DFT-PBEsol gives BaCdOPo (P63mc) (+2.25% biaxial strain in the (10-10) plane, other dimensions held) a lowest ω_opt(Γ) (< 0 if imaginary) of 23.17 cm⁻¹. r²SCANh+SOC gives CaZrP2O8 (P-3m1) a theoretical minimum direct band gap of 5.089 eV. optB88-vdW gives CNTiW (R3m) (at 7.5 GPa) a mean density of states in a window of roughly ±0.2 eV centred on E_F of 0.347 states/eV per atom and a mean carrier speed at the Fermi energy of 6.090 10⁵ m/s. DFT-PBEsol predicts that K3F2Br (Immm) (+1.5% uniaxial strain along [100]) has a lowest ω_opt(Γ) (< 0 if imaginary) of 47.33 cm⁻¹, an average electronic part of the relative permittivity of 2.257 and a static refractive index n(0) averaged over directions of 1.502.